According to WC, Bi2FeCoO8 [Cmmm, No. 65] ((100) biaxial strain, ε = +1.5%) (remark: doubtful: the result may owe much to the strain of another method's geometry) has a maximum site-projected spin moment of 2.102 μ_B.
According to DFT-HSE06, Ag2PtY3 [P4/mmm, No. 123] has a DOS near E_F (about ±0.2 eV) of 0.546 states/eV per atom.
According to TM, SnBr2O3S2 [P3121, No. 152] has an effective mass of electrons of 1.33 m₀.
At the PET-OMAD-S (machine-learned potential) level, Ga2Cu4AgLiS8 [Amm2, No. 38] shows an atomic volume of 18.5 A^3/atom.
According to WC, PbAu6Sr2 [Fm-3m, No. 225] (remark: doubtful: it includes the strain energy of another functional's geometry) has a heat of formation of -0.42 eV per atom.
At the DFT-r2SCAN level, SnCdAsP [Ama2, No. 40] (C2-type order, 58% pairs of dissimilar atoms) shows a total-energy difference E − E(ordered I212121) of 2.363 meV per atom.
According to CHGNet 0.3.0 (machine-learned potential), PdZr2Si2 [Immm, No. 71] (pressurized to 6 GPa) has an atomic volume of 16.5 A^3/atom.
At the DFT-HSE06 level, In3AgAs2Te2 [P-4m2, No. 115] shows a computed band gap of 0.37 eV.